Simulation summary

B1 N1 Ni1 Y1 [P4/nmm, no. 129] / r2SCAN / Im ε_inter at ħω = 0.5 eV 24 / Im ε_inter at ħω = 0.75 eV 12 / Im ε_inter at ħω = 1 eV 17 / Im ε_inter at ħω = 1.25 eV 11 / Im ε_inter at ħω = 1.5 eV 7.3 / Im ε_inter at ħω = 2 eV 6.0
CsK3Sb2O5 [Cm] / r2SCAN+SOC / spin splitting ΔE_VB 0.00 meV / spin-orbit-induced spin splitting in the conduction band 48 meV
B12 Br12 Cs2 [R-3, no. 148] / r2SCAN+rVV10 shifted to the HSE06 gap / refractive index extrapolated to infinite wavelength 1.86 / optical permittivity ε_opt 3.44 / index of refraction at 589 nm 1.89 / optical anisotropy Δn in the long-wavelength limit 0.001 / birefringence (λ = 589 nm) 0.001 / Abbe coefficient 35
Mg1 Se3 Th1 [Cmcm, no. 63] / r2SCAN / mean atoms-in-molecules (AIM) basin volume for Mg 6.1 Å³ / mean atoms-in-molecules (AIM) basin volume for Th 21.4 Å³ / mean atoms-in-molecules (AIM) basin volume for Se 31.7 Å³